Within spin-polarized r2SCAN+rVV10 on geometries relaxed without spin, a short-circuited IrO2(100)/HfO2(001)/IrO2(100) capacitor with a polar Pca2_1 film and O-terminated electrodes (8 cation planes thick, rutile IrO2 strained to fit the film, abrupt single-domain model, polarization counted from cubic fluorite, polarized from bottom to top, with one O moved from the film's outermost layer into the electrode at the top interface, one per 79 Å², neutral cell) (remark: the same calculation in r2SCAN+rVV10 missed its lab check; the electrode is strained by up to 5.1%; the film became distorted at an interface) is found to have an energy to transfer that O atom into the electrode of 6.10 eV. Within PBEsol with a finer k-mesh on r2SCAN+rVV10 geometries, a shorted MFM stack of IrAl(110)/o-ZrO2(001) (Pca21)/IrAl(110) (8 cation planes thick, CsCl-type IrAl strained to fit the film, abrupt single-domain model, polarization counted from cubic fluorite, polarized from bottom to top, with one O moved from the film's outermost layer into the electrode at the bottom interface, one per 80 Å², neutral cell) (remark: the same calculation in r2SCAN+rVV10 missed its lab check; an electrode reconstructed) is found to have an energy to transfer that O atom into the electrode of 2.26 eV. a ferroelectric Pca2_1 ZrO2(001) film sandwiched between Al(110) electrodes under short-circuit conditions (8 cation planes thick, fcc Al strained to fit the film, abrupt single-domain model, polarization counted from cubic fluorite, polarized from bottom to top, with one O moved from the film's outermost layer into the electrode at the top interface, one per 80 Å², neutral cell) was studied in LDA on r2SCAN+rVV10 geometries (remark: the same calculation in r2SCAN+rVV10 missed its lab check; the electrode is strained by up to 6.5%; an electrode reconstructed), where its energy to transfer that O atom into the electrode equals 0.22 eV. a shorted capacitor of polar (Pca21) Hf0.5Zr0.5O2 (001) between Hf-ended HfN(111) electrodes (8 cation planes thick, ordered alloy, rock-salt HfN strained to fit the film, abrupt single-domain model, polarization counted from cubic fluorite, polarized from bottom to top, with one O moved from the film's outermost layer into the electrode at the bottom interface, one per 79 Å², neutral cell) was studied in LDA on r2SCAN+rVV10 geometries (remark: the same calculation in r2SCAN+rVV10 missed its lab check; the electrode is strained by up to 5.3%; the film became distorted at an interface), where its energy to transfer that O atom into the electrode equals 6.55 eV.